Task: estimate the r2SCAN on HSE06 geometries result for a Ti-for-Ga substitution in monoclinic gallium sesquioxide (charge 0, spin 1/2, on the Ga site with 6 O at a mean 2.00 Å, about Cs symmetry, nucleus: O with 2 Ga at 1.82 to 1.93 Å and 1 Ti at 2.01 Å, 2.01 Å from the atom with the most spin, mean of 2 alike) (remark: in a test radical the isotropic part was over 25% off the all-electron value).
Answer: isotropic hyperfine interaction with the oxygen-17 nucleus 2.09 MHz and axial component of the ¹⁷O hyperfine tensor, (A∥ − A_iso)/2 -1.98 MHz